Simulation summary

At the LAK on r2SCAN geometries level, an O atom (bonded to 3 In; 3.28 Å from the defect) at an O vacancy holding one H (charge +1; as H on metal; the missing O was bonded to 3 In; nearest metals In at 2.2 Å, In at 2.2 Å, In at 3.0 Å, Zn at 3.2 Å and In at 3.7 Å) in amorphous InGaZnO4 of low density (4.75 g/cm³) (remark: such values missed their lab check; a learned potential made the glass; the sign means little, as η is near 1) shows a ¹⁷O quadrupole coupling C_Q (eQV_zz/h) of -3.78 MHz.